First-principles data

| Formula | Space group | Case | Method | Remark | Result |
|---|---|---|---|---|---|
| ZrLiCsF6 | P312 | - | DFT-PBEsol | - | elastic stiffness constant C13 14.29 GPa; elastic stiffness constant C33 34.17 GPa; elastic stiffness constant C44 10.30 GPa; polycrystalline Poisson's ratio ν (Hill average) 0.312; longitudinal wave speed cL in a polycrystal 3.265 km s⁻¹; aggregate shear-wave velocity VS 1.707 km s⁻¹ |
| ZnRh2Co | Cmmm | fixed IrRh2Zn cell | DFT-HSE06 | doubtful; without LO-TO splitting | highest optical phonon frequency at Γ 242 cm-1 |